Computed values

Compound & Space group & Theory & Remark & Electronic thermal conductivity by Wiedemann Franz at 300 K [W/(m K)] & Bulk over shear modulus & Longitudinal sound speed [km/s] & Transverse sound speed [km/s] & Mean sound speed [km/s] & Debye temperature [K] & Minimum lattice thermal conductivity [W/(m K)] \\
\hline
half-Heusler NiZnSb & - & r2SCAN & metallic, and in good metals electrons carry most of the heat & 95 & 2.72 & 4.56 & 2.26 & 2.54 & 295 & 0.77 \\
Ca$_{2}$Rh$_{3}$Pt & R$\bar{3}$m & r2SCAN & metallic, and in good metals electrons carry most of the heat & 31 & 2.21 & 5.00 & 2.65 & 2.96 & 338 & 0.84 \\
LaPdGa & Pnma & r2SCAN & metallic, and in good metals electrons carry most of the heat & 9.2 & 3.69 & 3.77 & 1.68 & 1.90 & 203 & 0.51 \\
RuSn$_{2}$ & I4/mcm & r2SCAN & metallic, and in good metals electrons carry most of the heat & 38 & 1.95 & 4.84 & 2.67 & 2.98 & 329 & 0.78 \\
Ti$_{5}$Ru$_{3}$ & P4/mmm & r2SCAN & metallic, and in good metals electrons carry most of the heat & 37 & 1.94 & 6.49 & 3.58 & 3.99 & 483 & 1.3 \\
Rh$_{7}$Ir & Fm$\bar{3}$m & r2SCAN & metallic, and in good metals electrons carry most of the heat & 130 & 1.73 & 6.17 & 3.52 & 3.91 & 486 & 1.3 \\
LaAgZnGa2 & I-4m2 & r2SCAN & metallic, and in good metals electrons carry most of the heat & 49 & 1.83 & 4.38 & 2.46 & 2.74 & 298 & 0.69 \\
MgGa & I4$_{1}$/a & r2SCAN & metallic, and in good metals electrons carry most of the heat & 31 & 2.48 & 4.62 & 2.37 & 2.65 & 296 & 0.73 \\